Computed values

Formula; Case; Theory; Remark; log10 of the site-normalized net reaction rate in s⁻¹ at 150 °C, with competing channels neglected; log10 of the site-normalized net reaction rate in s⁻¹ at 250 °C, with competing channels neglected; log10 of the site-normalized net reaction rate in s⁻¹ at 350 °C, with competing channels neglected
OH-terminated amorphous SiO₂ (4.1 OH nm⁻²); "reaction O-[C3H9Si]* + Cu(dmap)2 → O-Cu(dmap)* + [C3H9Si]dmap (Cu(dmap)2 = bis(1-dimethylamino-2-propoxo)copper) at a full inhibitor layer of (dimethylamino)trimethylsilane (bound by SiMe3(NMe2) + H* → SiC3H9* + C2H7N; 2.8 per nm²), less one molecule per cell,, surface cell area 1.45 nm², p = 10 Pa"; transition-state theory on optB88-vdW//r2SCAN+rVV10; "not checked against measurements; an unconfirmed saddle; one patch of a glass that a learned potential made; the slab has a lower form; with estimated vibrations"; -14.7; -11.8; -10.4